Q: What does rev-vdW-DF2 give for Al(CH₃)Cl₂ adsorbed on (110)-oriented, Al/Co-terminated CoAl after predeposition of 13.2 Al atoms per nm² (lateral cell area: 0.91 nm²) (remark: a bond is so stretched that an adsorbate may be little more than its pieces)?
A: The work function change on adsorption is -0.27 eV and the highest harmonic wavenumber of the adsorbate is 3019 cm-1.

Q: What does rev-vdW-DF2 give for Ti(cyclo[CCHCHCHCHCH])(C6H6) adsorbed on Si/Ti-terminated Ti5Si3(0001) (remark: the program warned about an electronic state)?
A: The work function change on adsorption (one adsorbate per 1.44 nm²) is -0.70 eV and the highest harmonic wavenumber of the adsorbate is 3090 cm-1.

Q: What does rev-vdW-DF2 give for TiI₄ on Al-terminated Al₃Ti(110) with a preadsorbed C₂H₅ density of 5.7 × 10¹⁴ cm⁻² (lateral cell area: 1.4 nm²)?
A: The work function change on adsorption is 0.31 eV and the highest harmonic wavenumber of the adsorbate is 316 cm-1.

Task: estimate the r²SCAN+rVV10 result for Si(OEt)4 adsorbed on bare Ti(0001) (coverage 0.84 per nm², intact) (remark: the slab's magnetism is unchecked; the slab's magnetism is probably much exaggerated; at best metastable, as a reacted form is lower in r2SCAN+rVV10).
Answer: work function change on adsorption -1.32 eV and magnitude of the adsorbate's Hirshfeld spin moment 0.64 μB

Task: estimate the rev-vdW-DF2 result for SiH₂CH₃ adsorbed on Si-terminated TaSi₂(10-12) precovered with 6.5 I per nm² (lateral cell area: 1.53 nm²) (remark: an adsorbed state may be short-lived; the search may have missed a lower arrangement of the layer).
Answer: work function change on adsorption -0.16 eV and highest harmonic wavenumber of the adsorbate 3049 cm-1